Computed values

* CuAu-ordered AsGa2P: PBEsol computed lowest direct bandgap 1.046 eV [measured: GaP0.5As0.5 (alloy, F-43m): smallest direct gap 2.04 eV (polycrystal, 1e+17 carriers per cm³, 300 K, electroreflectance)]